DFT results

1. HfMoC (P3m1): DFT (LDA) mean density of states in a window of roughly ±0.2 eV centred on E_F 0.701 states/eV per atom, average electron speed at the Fermi level 2.246 10⁵ m/s
2. CsCl-type YZn, +2% biaxial strain in the (001) plane, other dimensions held: DFT (PBE) mean density of states in a window of roughly ±0.2 eV centred on E_F 1.123 states/eV per atom, average electron speed at the Fermi level 3.001 10⁵ m/s, strain energy E_s 7.688 meV atom⁻¹, average of the two in-plane principal stresses (tension taken as positive) 2.712 GPa
3. WV2 (#227): DFT (r2SCAN) mean density of states in a window of roughly ±0.2 eV centred on E_F 0.501 states/eV per atom, arithmetic mean of the Voigt and Reuss shear moduli 99.86 GPa, E_VRH 264.2 GPa, C11 390.1 GPa, C12 177.7 GPa, C44 95.83 GPa
4. TiNi2Zr (#225): DFT (LDA) mean density of states in a window of roughly ±0.2 eV centred on E_F 1.295 states/eV per atom, average electron speed at the Fermi level 3.169 10⁵ m/s
5. PtAl5 (#123), on the lattice of NiAl5: revTPSS mean density of states in a window of roughly ±0.2 eV centred on E_F 0.356 states/eV per atom
6. Sc3InB (#221), on the lattice of Sc3InN: DFT (PBEsol) mean density of states in a window of roughly ±0.2 eV centred on E_F 0.933 states/eV per atom, unscreened plasma energy averaged over polarisation directions 2.917 eV, ρ_0λ averaged over transport directions 14.68 10⁻¹⁶ Ω m²
7. AlB2-type ZrB2, +1% biaxial strain in the (10-10) plane, other dimensions held: optB86b-vdW mean density of states in a window of roughly ±0.2 eV centred on E_F 0.104 states/eV per atom, strain energy E_s 3.756 meV atom⁻¹, average of the two in-plane principal stresses (tension taken as positive) 5.958 GPa
8. C15 ZrMo2 (Fd-3m): DFT (PBEsol) mean density of states in a window of roughly ±0.2 eV centred on E_F 0.545 states/eV per atom, unscreened plasma energy averaged over polarisation directions 5.120 eV, ρ_0λ averaged over transport directions 11.43 10⁻¹⁶ Ω m²
9. YNiBC (#129): DFT (r2SCAN) mean density of states in a window of roughly ±0.2 eV centred on E_F 0.171 states/eV per atom
10. NiCu3 (#187): revPBE mean density of states in a window of roughly ±0.2 eV centred on E_F 0.508 states/eV per atom, average electron speed at the Fermi level 5.468 10⁵ m/s
11. face-centered cubic Zr: DFT (r2SCAN) mean density of states in a window of roughly ±0.2 eV centred on E_F 1.415 states/eV per atom, average electron speed at the Fermi level 4.973 10⁵ m/s, unscreened plasma energy averaged over polarisation directions 6.532 eV, ρ_0λ averaged over transport directions 6.182 10⁻¹⁶ Ω m²
12. Pt2La (Fd-3m), on the lattice of Mg2La: DFT (PBEsol) (remark: doubtful) mean density of states in a window of roughly ±0.2 eV centred on E_F 0.514 states/eV per atom
13. Zr2CN (P-3m1): DFT (PBEsol) mean density of states in a window of roughly ±0.2 eV centred on E_F 0.337 states/eV per atom, average electron speed at the Fermi level 4.876 10⁵ m/s, unscreened plasma energy averaged over polarisation directions 4.394 eV, basal-plane Drude plasma energy ħω_p 3.657 eV, ħω_p,c 5.584 eV, ρ_0λ averaged over transport directions 13.89 10⁻¹⁶ Ω m²
14. ScSe (Fm-3m), on the lattice of LaSe: DFT (PBEsol) mean density of states in a window of roughly ±0.2 eV centred on E_F 1.058 states/eV per atom, average electron speed at the Fermi level 4.127 10⁵ m/s, unscreened plasma energy averaged over polarisation directions 4.401 eV, ρ_0λ averaged over transport directions 11.67 10⁻¹⁶ Ω m²
15. hcp Re (#194), at 4 GPa: LDA (VWN) mean density of states in a window of roughly ±0.2 eV centred on E_F 0.845 states/eV per atom, average electron speed at the Fermi level 5.665 10⁵ m/s
16. Nb2CP MAX phase: DFT (PBE) mean density of states in a window of roughly ±0.2 eV centred on E_F 0.322 states/eV per atom